DFT results

Compound & Space group & System & Method & Remark & Average electron effective mass [m0] \\
\hline
Sc3In2Al3N8 & Cm & +1.5% biaxial strain in the (010) plane & PBE & doubtful & 1.58 \\
YScAl2N4 & Pmm2 & -0.75% biaxial strain in the (100) plane & LAK & - & 0.40 \\
LaScNb2O8 & I-4 & +3% uniaxial strain along [001] & mBJ & - & 3.94 \\
Sr3HfSnO7 & I4mm & +2.25% biaxial strain in the (001) plane, other dimensions held & revPBE & - & 0.47 \\
PtSe2 & - & 2D sheet, +1.2% uniaxial strain in its plane, at right angles to a shortest lattice vector & PW91 & doubtful & 0.29 \\
KBBF (KBe2BO3F2) & - & -0.75% biaxial strain in the (0001) plane & PBE & - & 0.59 \\
HfSnS4 & P3m1 & +2.25% shear strain between [1-100] and [11-20] & GLLB-SC & - & 0.58 \\
MgBe2Zn3Se6 & P31m & - & LDA & - & 0.15 \\
WMoSSe3 & P3m1 & +3% biaxial strain in the (0001) plane, other dimensions held & PBE+D3(BJ) & doubtful: the gap is so narrow that the bands may be inverted & 0.66 \\
Pb4S2SeTe & Pm & - & r²SCAN+rVV10 & - & 0.45 \\
WMo3S5Se3 & Cm & +2.4% biaxial strain in the (100) plane, other dimensions held & GFN1-xTB (tight binding) & - & 0.81 \\
BiInGa2O6 & R3 & - & optB88-vdW & - & 0.43 \\